Q: What does HSE06+rVV10 on r2SCAN+rVV10 geometries give for one Fe atom on free-standing monolayer 1H-WSe2 with a vacancy of one W and three of its Se neighbours (cut from the upper face) (remark: the same calculation in r2SCAN+rVV10 missed its lab check; the top is a crossing of two electronic states)?
A: The transition-state energy for penetration relative to the free atom is -4.10 eV and the energy at the top of the pass-through path measured from the adatom state on the pristine monolayer is -3.76 eV.

Task: estimate the RPBE ΔSCF on r2SCAN+rVV10 geometries result for a surface Ru atom (bonded to 9 Ru, and to P of the adsorbate; 0.1 Å above the adsorbate-free surface's top heavy atom) beside intact adsorbed PH3 on bare Ru(0001) (coverage 0.99 per nm²) (remark: its lab check passed, but had no case like this; at best metastable, as a reacted form is lower).
Answer: BE(Ru 3d5/2) relative to the Fermi edge with single-line experimental calibration 279.73 eV and XPS chemical shift of Ru 3d5/2 from the substrate component -0.27 eV